Computed values

cyclo-CH(CH₂CH₃)CH₂CH₂CH₂CH₂ adsorbed on Ru(101̄1) / detailed balance with unit sticking on r2SCAN+rVV10//rev-vdW-DF2 (remark: the same calculation in rev-vdW-DF2 missed its lab check on binding energies) / lg(k_des/s⁻¹) at T = 200 °C: 4.7 / lg(k_des/s⁻¹) at T = 300 °C: 6.8 / lg(k_des/s⁻¹) at T = 400 °C: 8.2